Calculated properties

Compound & Case & Method & Remark & Result \\
\hline
bare GaN(10-10) & Si atom (in C6H16NSi; bonded to 2 H and N, and to N of the surface) of reacted SiH3(NiPr2) (split into C6H16NSi (on Ga and N) and H (on Ga)), coverage 1.01 per nm² & HSE06 ΔSCF on r²SCAN+rVV10 geometries & not checked against measurements; other products may be lower & Si 2p3/2 binding energy shift relative to Si bonded to 3 H and N in gas-phase SiH$_{3}$(NiPr$_{2}$) -0.14 eV \\
bare Co(0001) surface & Si atom (bonded to 2 H, and to 3 Co of the surface; one of 2 alike) of intact adsorbed Si2H6, surface concentration Γ = 1.19 nm⁻² & PBEsol ΔSCF on r²SCAN+rVV10 geometries & not checked against measurements; partly dissociated, with a bond stretched by over 18%; at best metastable, as a reacted form is lower & vacuum-referenced Si 2p3/2 binding-energy shift (work function of the adsorbate-free surface added) vs. gas-phase Si$_{2}$H$_{6}$ (Si bonded to 3 H and Si) -1.63 eV \\
bare Ta(110) & Si atom (in SiH3; bonded to 3 H, and to 3 Ta of the surface) of the adsorbed product of the step SiH4 → SiH3* + H*, coverage 0.81 per nm² & PBEsol ΔSCF on r²SCAN+rVV10 geometries & not checked against measurements; the product may have lower forms & Si 2p3/2 BE shift from Si with 4 bonded H neighbors in SiH$_{4}$ vapor (WF of the adsorbate-free surface added) -2.68 eV \\
bare, unpassivated (101) surface of the anatase polymorph of TiO$_{2}$ & Si atom (bonded to H and 3 N) of intact adsorbed SiH(NMe2)3, surface concentration Γ = 0.86 nm⁻² & r²SCAN ΔSCF on r²SCAN+rVV10 geometries & not checked against measurements; at best metastable, as a reacted form is lower & Si 2p3/2 core-level shift relative to Si bonded to H and 3 N in gas-phase SiH(NMe2)3 1.08 eV; initial-state part of the Si 2p3/2 shift (relative to Si bonded to H and 3 N in gaseous SiH(NMe2)3) 2.26 eV; final-state (screening) part of the Si 2p3/2 shift (relative to Si bonded to H and 3 N in gaseous SiH(NMe2)3) -1.18 eV \\
gaseous chlorotrimethylsilane (SiMe3Cl) & Si atom (bonded to 3 C and Cl), gas phase, single molecule & CCSD(T) with a fixed core hole on r²SCAN+rVV10 geometries & - & XPS chemical shift of Si 2p3/2 vs. Si bonded to 4 H in SiH$_{4}$(g) -0.20 eV \\
(0001) face of wurtzite-structure ZnO after hydroxylation, carrying 5.6 OH bridges per nm² & Si atom (in ClH2Si; bonded to 2 H and Cl, and to O of the surface) of reacted SiH2Cl2 (split into ClH2Si (on O) and Cl (on Zn)), surface concentration Γ = 0.92 nm⁻² & PBEsol ΔSCF on r²SCAN+rVV10 geometries & not checked against measurements; the slab has an unscreened polarization field; other products may be lower & ΔBE(Si 2p3/2) vs. Si bonded to 2 H and 2 Cl in SiH$_{2}$Cl$_{2}$(g) -3.86 eV \\
β-Si$_{3}$N$_{4}$ (0001) with surface densities of 6.0 nm⁻² for NH$_{2}$ and 6.0 nm⁻² for NH & Si atom (in Cl4Si2; bonded to 3 Cl and Si) of the adsorbed product of the step N-Si(SiCl3)Cl2* + H → N-Si(SiCl3)Cl* + HCl (earlier: Si2Cl6 binds at N-H and loses Cl as HCl; SiCl3 = trichlorosilyl), surface concentration Γ = 0.67 nm⁻² & r²SCAN ΔSCF on r²SCAN+rVV10 geometries & not checked against measurements; the product may have lower forms & ΔBE(Si 2p3/2) vs. Si bonded to 3 Cl and Si in Si$_{2}$Cl$_{6}$(g) -2.14 eV; Si 2p3/2 chemical shift in the initial-state approximation, referenced to silicon bonded to 3 Cl and one Si in the free Si$_{2}$Cl$_{6}$ molecule -1.05 eV; core-hole screening contribution to the Si 2p3/2 binding energy shift with respect to Si bound to 3 Cl and another Si in gaseous Si$_{2}$Cl$_{6}$ -1.09 eV \\
bare monoclinic ZrO2(-111) & Si atom (bonded to H and 3 Cl, and to O of the surface) of intact adsorbed SiHCl3, coverage 0.75 per nm² & PBEsol ΔSCF on r²SCAN+rVV10 geometries & not checked against measurements; at best metastable, as a reacted form is lower & Si 2p3/2 XPS peak shift on the binding-energy scale (zero at Si bonded to H and 3 Cl in gas-phase SiHCl$_{3}$) -1.57 eV \\
clean AlN(10-10) slab & Si atom (in C2H8NSi; bonded to 2 H and N, and to N of the surface) of reacted SiH3(NMe2) (split into C2H8NSi (on Al and N) and H (on Al)), surface concentration Γ = 1.08 nm⁻² & HSE06 ΔSCF on r²SCAN+rVV10 geometries & not checked against measurements; other products may be lower & core-level Si 2p3/2 binding-energy shift (relative to Si bonded to 3 H and N in gaseous SiH3(NMe2)) -0.33 eV \\
bare W(110) surface & Si atom (in ClSi; bonded to Cl, and to 4 W of the surface) of reacted SiCl2 (split into ClSi (on W) and Cl (on W)), surface concentration Γ = 0.88 nm⁻² & PBEsol ΔSCF on r²SCAN+rVV10 geometries & not checked against measurements; other products may be lower & Si 2p3/2 BE shift from Si with 2 bonded Cl neighbors in SiCl$_{2}$ vapor (WF of the adsorbate-free surface added) -4.84 eV \\
p(2×2) asymmetric-dimer reconstruction of clean Ge(100) & Si atom (bonded to H and 3 C) of intact adsorbed SiHMe3, surface concentration Γ = 0.78 nm⁻² & HSE06 ΔSCF on r²SCAN+rVV10 geometries & not checked against measurements & core-level Si 2p3/2 binding-energy shift (relative to Si bonded to H and 3 C in gaseous SiHMe3) -0.35 eV \\
α-cristobalite SiO$_{2}$(101) with 4.9 Q³ silanols/nm² & Si atom (in C6H18ClInSbSi2; bonded to 3 C and Sb; one of 2 alike) of the adsorbed product of the step O-InCl2* + Sb(SiMe3)3 → O-InCl(Sb(SiMe3)2)* + SiMe3Cl (earlier: InCl3 monomer binds at O-H and loses Cl as HCl), surface concentration Γ = 0.61 nm⁻² & r²SCAN ΔSCF on r²SCAN+rVV10 geometries & not checked against measurements; the product may have lower forms; less sure, as electrons probably drifted into a level that the hole pulls down & core-level Si 2p3/2 binding-energy shift (relative to Si bonded to 3 C and Sb in gaseous Sb(SiMe3)3) 0.31 eV; final-state (screening) part of the Si 2p3/2 shift (relative to Si bonded to 3 C and Sb in gaseous Sb(SiMe3)3) -0.51 eV \\
bare Cu(111) surface & Si atom (bonded to 2 H and 2 C, and to 2 Cu of the surface) of intact adsorbed SiH2Me2, surface concentration Γ = 1.14 nm⁻² & PBEsol ΔSCF on r²SCAN+rVV10 geometries & not checked against measurements & core-level Si 2p3/2 binding-energy shift (relative to Si bonded to 2 H and 2 C in gaseous SiH2Me2, after adding the adsorbate-free surface's work function) -1.11 eV \\
bare TiN(100) & Si atom (bonded to 3 H and N, and to N of the surface) of intact adsorbed SiH3(NMe2), coverage 0.86 per nm² & r²SCAN ΔSCF on r²SCAN+rVV10 geometries & not checked against measurements & core-level Si 2p3/2 binding-energy shift (relative to Si bonded to 3 H and N in gaseous SiH3(NMe2), after adding the adsorbate-free surface's work function) -2.32 eV; initial-state part of the Si 2p3/2 shift (relative to Si bonded to 3 H and N in gaseous SiH3(NMe2), after adding the adsorbate-free surface's work function) 0.48 eV; final-state (screening) part of the Si 2p3/2 shift (relative to Si bonded to 3 H and N in gaseous SiH3(NMe2), after adding the adsorbate-free surface's work function) -2.80 eV \\